Calculated properties

[DFT (r2SCAN)] triclinic CsTiMoO4(AsO4) (P-1): magnetic moment per atom = 0.00 μ_B/atom
[DFT (r2SCAN)] rhombohedral Cs6Si43H6 (R32): magnetic moment per atom = 0.00 μ_B/atom
[r²SCAN+U] trigonal Pt2TiO6 (P-31m): magnetic moment per atom = 0.00 μ_B/atom
[DFT-PBEsol] rhombohedral MgHf3B4C2 (R-3m): magnetic moment per atom = 0.00 μ_B/atom
[r²SCAN+rVV10] tetragonal ZnSi7As2 (I-4m2): magnetic moment per atom = 0.00 μ_B/atom
[DFT (r2SCAN)] tetragonal Sr4Ta3VO12 (P4/mnc): magnetic moment per atom = 0.10 μ_B/atom
[DFT (r2SCAN)] tetragonal Ta3B2 (P4/mbm): magnetic moment per atom = 0.00 μ_B/atom
[r²SCAN+U] monoclinic MgV3O7 (Cm): magnetic moment per atom = 0.00 μ_B/atom
[DFT (r2SCAN)] Nb2Ge (Pnma): magnetic moment per atom = 0.00 μ_B/atom
[DFT (r2SCAN)] rhombohedral ScIrO3 (R3c): magnetic moment per atom = 0.00 μ_B/atom
[DFT (r2SCAN)] cubic BaLa2O4 (Fd-3m): magnetic moment per atom = 0.00 μ_B/atom
[hybrid DFT (HSE06)] orthorhombic SiTe2 (silicon ditelluride) (Fdd2): magnetic moment per atom = 0.00 μ_B/atom
[DFT (r2SCAN)] orthorhombic Mn3Ge (Cmcm) (remark: the magnetic order is undecided): magnetic moment per atom = 0.00 μ_B/atom [experiment: Mn3Ge (D0_22, I4/mmm): saturation moment per atom 0.23 μB (298 K, composition Mn3.4Ge)]
[DFT-PBEsol] trigonal Al7Ta3N12 (P31m): magnetic moment per atom = 0.00 μ_B/atom
[DFT (r2SCAN)] monoclinic ReGe2 (C2/m): magnetic moment per atom = 0.00 μ_B/atom
[DFT (r2SCAN)] hexagonal Zr5Sn3B (P63/mcm): magnetic moment per atom = 0.00 μ_B/atom